Calculated properties

compound	symmetry	expt.	method	remark	result
Y5RuAl4	P4/mmm, no. 123	-	r2SCAN	-	density 4.801 g/cm3; mean nearest-neighbour (NN) spacing 3.072 angstrom; a 3.551 angstrom; c 17.92 angstrom; average first-shell bond length around the Y site 3.185 angstrom
MgCuN	P4_2/mmc, no. 131	-	r2SCAN	-	density 4.598 g/cm3; mean nearest-neighbour (NN) spacing 1.957 angstrom; a 3.576 angstrom; c 5.754 angstrom; mean Mg-site bond distance (CN = 4) 2.295 angstrom
rock-salt BaSe	Fm-3m	density = 5.02 g/cm³ (B1), a = 6.61 Å (rock salt, X-ray diffraction)	r2SCAN	-	density 4.890 g/cm3; mean nearest-neighbour (NN) spacing 3.324 angstrom; a 6.648 angstrom; mean bond length at the Ba site for 6-fold coordination 3.324 angstrom
Cs3AuCl2	I4/mmm, no. 139	-	r2SCAN	-	density 4.142 g/cm3; mean nearest-neighbour (NN) spacing 3.507 angstrom; a 5.013 angstrom; c 21.27 angstrom; mean Cl-site bond distance (CN = 6) 3.535 angstrom
K2NaH2F	Cm	-	r2SCAN	-	density 1.835 g/cm3; mean nearest-neighbour (NN) spacing 2.549 angstrom; a 19.37 angstrom; unit cell dimension b 3.725 angstrom; c 6.507 angstrom; conventional unit cell angle β 109.6 degrees
AgCuHgSiSe4	I-4, no. 82	-	r2SCAN	-	density 6.168 g/cm3; mean nearest-neighbour (NN) spacing 2.408 angstrom; a 5.865 angstrom; c 11.21 angstrom; mean Hg-site bond distance (CN = 4) 2.717 angstrom
Ir2CuAl	P4mm, no. 99	-	r2SCAN	-	density 14.91 g/cm3; mean nearest-neighbour (NN) spacing 2.514 angstrom; a 2.895 angstrom; c 6.314 angstrom; mean Ir-site bond distance (CN = 13) 2.754 angstrom
RuRh3	Pmmm, no. 47	-	r2SCAN	-	density 12.46 g/cm3; mean nearest-neighbour (NN) spacing 2.658 angstrom; a 2.679 angstrom; unit cell dimension b 3.800 angstrom; c 5.364 angstrom; mean Rh-site bond distance (CN = 12) 2.685 angstrom
MnFePtAl	F-43m, no. 216	-	r2SCAN	doubtful: the run may have ended in a false, metastable or unconverged electronic or spin state	density 10.23 g/cm3; mean nearest-neighbour (NN) spacing 2.599 angstrom; a 6.001 angstrom; mean Fe-site bond distance (CN = 8) 2.599 angstrom
HfPdAgSi2	I-4m2, no. 119	-	r2SCAN	-	density 9.262 g/cm3; mean nearest-neighbour (NN) spacing 2.486 angstrom; a 3.876 angstrom; c 10.71 angstrom; mean Ag-site bond distance (CN = 8) 2.612 angstrom
La2AuO2	I4/mmm, no. 139	-	r2SCAN	-	density 7.925 g/cm3; mean nearest-neighbour (NN) spacing 2.599 angstrom; a 4.081 angstrom; c 12.75 angstrom; mean La-site bond distance (CN = 4) 2.375 angstrom
MgO	P4_2/mnm, no. 136	MgO (magnesia, Fm-3m): density = 3.58 g/cm³	r2SCAN	-	density 2.722 g/cm3; mean nearest-neighbour (NN) spacing 1.948 angstrom; a 5.490 angstrom; c 3.262 angstrom; mean Mg-site bond distance (CN = 4) 1.970 angstrom
TiBC	P6_3/mmc, no. 194	-	r2SCAN	-	density 4.822 g/cm3; mean nearest-neighbour (NN) spacing 1.886 angstrom; a 2.817 angstrom; c 7.084 angstrom; mean Ti-site bond distance (CN = 12) 2.405 angstrom
RbCsGaF5	Pmmm, no. 47	-	r2SCAN	-	density 3.961 g/cm3; mean nearest-neighbour (NN) spacing 2.171 angstrom; a 3.950 angstrom; unit cell dimension b 6.155 angstrom; c 6.605 angstrom; mean Cs-site bond distance (CN = 10) 3.141 angstrom
Pd9Al2In	Immm	-	r2SCAN	-	density 10.36 g/cm3; mean nearest-neighbour (NN) spacing 2.686 angstrom; a 4.061 angstrom; unit cell dimension b 7.279 angstrom; c 12.21 angstrom; mean bond length at the In site for 12-fold coordination 2.817 angstrom
MoRh	P4/mmm, no. 123	-	r2SCAN	-	density 11.40 g/cm3; mean nearest-neighbour (NN) spacing 2.728 angstrom; a 2.728 angstrom; c 3.893 angstrom; mean Rh-site bond distance (CN = 12) 2.736 angstrom
VIr2Rh	P4/mmm, no. 123	-	r2SCAN	-	density 16.33 g/cm3; mean nearest-neighbour (NN) spacing 2.681 angstrom; mean bond length at the Ir site for 12-fold coordination 2.685 angstrom; mean bond length at the Rh site for 12-fold coordination 2.685 angstrom
GaAlO3	P2_1/m, no. 11	-	HSE06	-	density 4.511 g/cm3; mean nearest-neighbour (NN) spacing 1.817 angstrom; a 4.977 angstrom; unit cell dimension b 3.048 angstrom; c 7.304 angstrom; conventional unit cell angle β 106.0 degrees
LuZrZnCd	I4/mmm, no. 139	-	r2SCAN	-	density 8.697 g/cm3; mean nearest-neighbour (NN) spacing 3.000 angstrom; a 4.849 angstrom; c 14.42 angstrom; mean Lu-site bond distance (CN = 14) 3.239 angstrom
Eu3MgSe2Te2	R3m, no. 160	-	PBEsol	-	density 6.631 g/cm3; mean nearest-neighbour (NN) spacing 2.978 angstrom; a 4.285 angstrom; c 42.21 angstrom; mean Eu-site bond distance (CN = 6) 3.083 angstrom
Y2Rh2PbSi	Imma, no. 74	-	r2SCAN	-	density 8.114 g/cm3; mean nearest-neighbour (NN) spacing 2.696 angstrom; a 6.021 angstrom; unit cell dimension b 6.046 angstrom; c 13.92 angstrom; mean bond length at the Si site for 4-fold coordination 2.468 angstrom
Be3CdZn3Se7	R3m	-	r2SCAN	-	density 4.988 g/cm3; mean nearest-neighbour (NN) spacing 2.334 angstrom; a 3.890 angstrom; c 67.72 angstrom; average first-shell bond length around the Se site 2.379 angstrom
Ag3Sn	I4/mmm	Ag3Sn (Cu3Ti type (oP8), Pmmn): density = 9.93 g/cm³	r2SCAN	-	density 9.729 g/cm3; mean nearest-neighbour (NN) spacing 2.984 angstrom; a 4.238 angstrom; c 8.404 angstrom; mean Ag-site bond distance (CN = 12) 2.989 angstrom
AuCrSe2	R3m	-	r2SCAN	-	density 8.057 g/cm3; mean nearest-neighbour (NN) spacing 2.490 angstrom; a 3.739 angstrom; c 20.78 angstrom; mean Au-site bond distance (CN = 5) 2.805 angstrom